Calculated properties

zb-manganese arsenide by PET-OMat-S (machine-learned potential) -> E − E(Pnma) 445.8 meV atom⁻¹
CaF$_{2}$ (calcium fluoride) [P4/mmm] by r2SCAN (remark: doubtful: it includes the strain energy of another functional's geometry) -> E − E(Pnma) 211.9 meV atom⁻¹
SnSe (tin monoselenide) [P6$_{3}$/mmc] by r2SCAN+rVV10 (remark: doubtful: it includes the strain energy of another functional's geometry) -> E − E(Pnma) 102.2 meV atom⁻¹
ferroelectric lithium tantalate by PBE -> E − E(Pnma) -108.4 meV atom⁻¹
rocksalt germanium monoselenide by SCAN (remark: doubtful: it includes the strain energy of another functional's geometry) -> E − E(Pnma) 1.19 meV atom⁻¹
CrP [F-43m] by r2SCAN (remark: doubtful: it includes the strain energy of another functional's geometry) -> E − E(Pnma) 84.20 meV atom⁻¹
SnS [P63/mmc] by r2SCAN (remark: doubtful: it includes the strain energy of another functional's geometry) -> E − E(Pnma) 176.8 meV atom⁻¹
PtGe (platinum monogermanide) [P6$_{3}$/mmc] by MS2 (remark: doubtful: it includes the strain energy of another functional's geometry) -> E − E(Pnma) 49.98 meV atom⁻¹
titania(B) [C2/m] by GFN1-xTB (tight binding) -> E − E(Pnma) -133.3 meV atom⁻¹
Ti2O3 [P-31c] by PET-OMat-S (machine-learned potential) -> E − E(Pnma) 32.16 meV atom⁻¹
BaCO$_{3}$ (barium carbonate) [R32] by SevenNet-l3i5 (machine-learned potential) -> E − E(Pnma) 50.80 meV atom⁻¹
hexagonal HgO [P3121] by revPBE+D3(BJ) -> E − E(Pnma) 1.06 meV atom⁻¹
HAlO2 [Cmc21] by revPBE (remark: doubtful: it includes the strain energy of another functional's geometry) -> E − E(Pnma) -15.84 meV atom⁻¹
CsPbI$_{3}$ (cesium lead triiodide) [I4/mcm] by PBEsol -> E − E(Pnma) 23.59 meV atom⁻¹
FeB (iron monoboride) [Cmcm] by r2SCAN (remark: doubtful: it includes the strain energy of another functional's geometry) -> E − E(Pnma) -18.04 meV atom⁻¹
BaCl$_{2}$ (barium chloride) [P$\bar{6}$2m] by PBE (remark: doubtful: it includes the strain energy of another functional's geometry) -> E − E(Pnma) 5.10 meV atom⁻¹
CsPbBr3 [I4/mcm] by CHGNet 0.3.0 (machine-learned potential) -> E − E(Pnma) 3.10 meV atom⁻¹
BaSi2 [I4/mmm] by rSCAN (remark: doubtful: it includes the strain energy of another functional's geometry) -> E − E(Pnma) 350.4 meV atom⁻¹
SrZrO$_{3}$ (SZO) [P4/mbm] by r2SCAN+rVV10 (remark: doubtful: it includes the strain energy of another functional's geometry) -> E − E(Pnma) 17.15 meV atom⁻¹
PtSi (platinum silicide) [P6$_{3}$mc] by SCAN (remark: doubtful: it includes the strain energy of another functional's geometry) -> E − E(Pnma) 320.7 meV atom⁻¹
CaCo$_{2}$O$_{4}$ [Cmcm] by PBE (remark: doubtful: it includes the strain energy of another functional's geometry) -> E − E(Pnma) 109.8 meV atom⁻¹
CaCO$_{3}$ (calcium carbonate) [P321] by SCAN (remark: doubtful: it includes the strain energy of another functional's geometry) -> E − E(Pnma) -3.92 meV atom⁻¹
perovskite YVO$_{3}$ [Pnma], initially P21/c by PBE (remark: doubtful: it includes the strain energy of another functional's geometry) -> E − E(Pnma) 0.02 meV atom⁻¹
hexagonal yttrium orthoaluminate by r2SCAN -> E − E(Pnma) 113.1 meV atom⁻¹
PbZrO$_{3}$ (PZO) [Amm2] by MACE-MPA-0 (machine-learned potential) -> E − E(Pnma) -0.69 meV atom⁻¹
TiSi (titanium monosilicide) [F$\bar{4}$3m] by PBE (remark: doubtful: it includes the strain energy of another functional's geometry) -> E − E(Pnma) 1381 meV atom⁻¹
Mg$_{2}$SiO$_{4}$ (magnesium orthosilicate) [P$\bar{3}$m1] by PBEsol -> E − E(Pnma) 60.56 meV atom⁻¹
Ni2In-type calcium hydride [P6$_{3}$/mmc] by r2SCAN (remark: doubtful: it includes the strain energy of another functional's geometry) -> E − E(Pnma) 62.57 meV atom⁻¹
Ca$_{2}$SiO$_{4}$ (C2S) [P6$_{3}$mc] by LDA (remark: doubtful: it includes the strain energy of another functional's geometry) -> E − E(Pnma) 245.1 meV atom⁻¹
tetragonal strontium stannate [I4/mcm] by LDA (remark: doubtful: it includes the strain energy of another functional's geometry) -> E − E(Pnma) 11.38 meV atom⁻¹
CoAs (cobalt arsenide) [P6$_{3}$mc] by WC (remark: doubtful: it includes the strain energy of another functional's geometry) -> E − E(Pnma) 381.4 meV atom⁻¹
NiGe (nickel germanide) [P6$_{3}$/mmc] by PET-OMat-S (machine-learned potential) -> E − E(Pnma) 22.71 meV atom⁻¹